crystal & system & functional & remark & ΔETS relative to the clean surface (gas-phase reference for both) [eV] \\
\hline
reaction Ru(hfac)2(CO)2* → Ru(hfac)(CO)2* + hfac* on Ru(0001) precovered with 5.0 O per nm² & 1.59 nm² cell, hfac: hexafluoroacetylacetonate & rev-vdW-DF2 & this method missed its lab check on clean surfaces' barriers; the barrier may be too high, as the path starts above the reactants' lowest state; the clean surface was searched harder than the layer; DFT didn't follow the whole path; the clean surface's value is doubtful; it binds differently on the clean surface & 1.07 \\
elementary step SiH3Cl* → SiH3* + Cl* on the Si termination of tetragonal WSi2(112) at 6.4 nm⁻² Br precoverage & surface cell area 1.24 nm² & rev-vdW-DF2 & this method missed its lab check on clean surfaces' barriers; the layer has a lower arrangement that the search missed; the surface itself rearranges; the layer rearranges into a higher form than its reference, and a lower one may exist; it binds differently on the clean surface & 1.44 \\
transfer of an H atom from adsorbed Mo((CH3)3CN)2(N(CH3)2)2 to the Mo(110) surface, giving Mo((CH3)3CN)2(CH3NCH2)(N(CH3)2)* + H*, with 24.0 B atoms per nm² already adsorbed & surface cell area 1.75 nm² & rev-vdW-DF2 & this method missed its lab check on clean surfaces' barriers; the search may have missed a lower arrangement of the layer; the clean surface's cell may differ in width & 0.83 \\
reaction TiCpCl3* → TiCpCl2* + Cl* on Si-terminated C54-TiSi2(111) precovered with 13.9 H per nm² & surface cell area 1.36 nm² & r2SCAN+rVV10//rev-vdW-DF2 & the same calculation in rev-vdW-DF2 missed its lab check on clean surfaces' barriers; the surface itself rearranges; may include a further rebuilding of the surface; it binds differently on the clean surface & 0.43 \\
reaction Al(CH3)3* → Al(CH3)2* + CH3* on Al-terminated γ-TiAl(110) precovered with 8.8 Cl per nm² & surface cell area 1.37 nm² & optB88-vdW//rev-vdW-DF2 & the same calculation in rev-vdW-DF2 missed its lab check on clean surfaces' barriers; the layer has a lower arrangement that the search missed; the surface itself rearranges; counts from the reactant's rearranged layer; the search may have missed a lower arrangement of the layer; may include a further rebuilding of the surface; the layer is metastable; it binds differently on the clean surface & 0.48 \\
the reaction Si2Cl6* → SiCl2SiCl3* + Cl* on Ni/Si-terminated NiSi(111) precovered with 1.9 (Cp) per nm² & 1.54 nm² cell & optB88-vdW//rev-vdW-DF2 & the same calculation in rev-vdW-DF2 missed its lab check on clean surfaces' barriers; the clean surface's cell may differ in width & -0.18 \\
reaction Ir(MeCp)(chd)* → Ir(chd)* + (MeCp)* on Ir(211) precovered with 7.7 O per nm² & 1.82 nm² cell, chd: 1,3-cyclohexadiene & rev-vdW-DF2 & this method missed its lab check on clean surfaces' barriers; it binds differently on the clean surface & 1.73 \\
dissociation of adsorbed OH into adsorbed H and O on Si-terminated Mo3Si(110) precovered with 17.7 O per nm² & surface cell area 1.35 nm² & RPBE//rev-vdW-DF2 & the layer has a lower arrangement that the search missed; the barrier may be too high, as the path starts above the reactants' lowest state; the surface itself rearranges; counts from the reactant's rearranged layer; the top may be too high, as its layer is in a higher form than the reactant's; may include a further rebuilding of the surface & -0.05 \\
reaction Rh(acac)(cod)* + O* → Rh(CH3C(O)CHC(CH2)O)(cod)* + OH* on Rh(211) precovered with 7.9 O per nm² & 1.78 nm² cell, acac: acetylacetonate, cod: 1,5-cyclooctadiene & rev-vdW-DF2 & this method missed its lab check on clean surfaces' barriers; the barrier may be too high, as the path starts above the reactants' lowest state; the layer rearranges into a higher form than its reference, and a lower one may exist; the clean surface was searched harder than the layer; it binds differently on the clean surface; the clean surface's cell may differ in width & 3.45 \\
the reaction AlH(CH3)2* → AlH(CH3)* + CH3* on Al/Ni-terminated NiAl(110) precovered with 3.0 (EtCp) per nm² & 1.64 nm² cell & r2SCAN+rVV10//rev-vdW-DF2 & the same calculation in rev-vdW-DF2 missed its lab check on clean surfaces' barriers; the saddle has no imaginary mode on a rigid slab; the clean surface's cell may differ in width & 0.68 \\
reaction Cu(hfac)(vtms)* → Cu(vtms)* + hfac* on Al-terminated θ-CuAl2(001) precovered with 1.6 hfac per nm² & 1.83 nm² cell, hfac: hexafluoroacetylacetonate, vtms: vinyltrimethylsilane, SiC5H12 & optB88-vdW//rev-vdW-DF2 & the same calculation in rev-vdW-DF2 missed its lab check on clean surfaces' barriers; the layer rearranges into a higher form than its reference, and a lower one may exist; it binds differently on the clean surface & 1.60 \\
the reaction Al(CH3)2Cl* → Al(CH3)2* + Cl* on Al-terminated Al3Ta(110) precovered with 15.1 F per nm² & 1.4 nm² cell & optB88-vdW//rev-vdW-DF2 & the same calculation in rev-vdW-DF2 missed its lab check on clean surfaces' barriers; the layer has a lower arrangement that the search missed; the surface itself rearranges; counts from the reactant's rearranged layer; the search may have missed a lower arrangement of the layer; may include a further rebuilding of the surface; it binds differently on the clean surface; the clean surface's value is doubtful & -1.15 \\